When a Ga atom (bonded to 4 O; 2.70 Å from the defect) at an O vacancy (charge +2; the missing O was bonded to 1 In, 1 Ga and 1 Zn; nearest metals Zn at 2.3 Å, In at 2.6 Å, Ga at 2.7 Å, Zn at 3.2 Å and In at 3.4 Å) in a-InGaZnO$_4$ is calculated with LAK on r²SCAN geometries (remark: such values missed their lab check; a learned potential made the glass), the quadrupole coupling C_Q of ⁷¹Ga is 15.3 MHz.

When a Ga atom (bonded to 5 O at 1.82 to 2.23 Å) in a-Ga$_2$O$_3$ (melt-quench model no. 1, without defects) is calculated with LAK on r²SCAN geometries (remark: such values missed their lab check; a learned potential made the glass; the sign means little, as η is near 1), the quadrupole coupling C_Q of ⁷¹Ga is -11.4 MHz.

We ran r²SCAN with semicore states on a Ga atom (bonded to 4 O at 1.81 to 1.87 Å) in a-GaZnO (Ga:Zn = 5:1) (melt-quench model no. 1, without defects) (remark: such values missed their lab check; a learned potential made the glass; the sign means little, as η is near 1) and found that its quadrupole coupling C_Q of ⁷¹Ga is -12.2 MHz.

We ran HSE06 on r²SCAN geometries on a Ga atom (bonded to 4 O; 3.76 Å from the defect) at interstitial H (charge -1; as H on metal; nearest metals Zn at 1.6 Å, In at 1.8 Å, In at 3.2 Å, In at 3.4 Å and Ga at 3.5 Å) in a-In–Ga–Zn–O with cation ratio In:Ga:Zn = 2:1:1 (remark: such values missed their lab check; a learned potential made the glass; usually not the lowest form at this charge; includes a lasting rearrangement of the glass) and found that its quadrupole coupling C_Q of ⁷¹Ga is -8.5 MHz.

We ran DFT-r2SCAN on a Ga atom (bonded to 6 O; 3.60 Å from the defect) at interstitial H (charge +1; as a hydroxyl; nearest metals Ga at 2.4 Å, In at 2.5 Å, Ga at 2.6 Å, In at 2.7 Å and Ga at 2.8 Å) in a-InGaO (In:Ga = 1:2) (remark: such values missed their lab check; a learned potential made the glass) and found that its quadrupole coupling C_Q of ⁷¹Ga is -25.8 MHz and its field-gradient asymmetry η is 0.08.

We ran DFT-r2SCAN on a Ga atom (bonded to 4 O; 3.86 Å from the defect) at interstitial H (charge -1; as a hydroxyl; nearest metals Ga at 2.4 Å, Zn at 2.4 Å, Zn at 2.7 Å, Zn at 3.1 Å and Zn at 3.2 Å) in a-GaZnO (Ga:Zn = 1:1) (remark: such values missed their lab check; a learned potential made the glass; metals trap two of the electrons, and in HSE06 such forms are almost never as stable as charge +1; includes a lasting rearrangement of the glass) and found that its quadrupole coupling C_Q of ⁷¹Ga is 13.0 MHz and its field-gradient asymmetry η is 0.82.

When a Ga atom (bonded to 4 O at 1.80 to 1.89 Å) in amorphous In-Ga-Zn oxide (In:Ga:Zn = 2:2:1) (defect-free, quenched sample 7) is calculated with LAK on r²SCAN geometries (remark: such values missed their lab check; a learned potential made the glass), the quadrupole coupling C_Q of ⁷¹Ga is -14.7 MHz.

When a Ga atom (bonded to 4 O; 2.84 Å from the defect) at interstitial H (charge -1; as H on metal; nearest metals In at 1.9 Å, In at 1.9 Å, Ga at 2.8 Å, Ga at 2.9 Å and In at 3.2 Å) in a-In–Ga–Zn–O with cation ratio In:Ga:Zn = 4:2:3 is calculated with DFT-r2SCAN (remark: such values missed their lab check; a learned potential made the glass; usually not the lowest form at this charge), the quadrupole coupling C_Q of ⁷¹Ga is -17.6 MHz and the field-gradient asymmetry η is 0.62.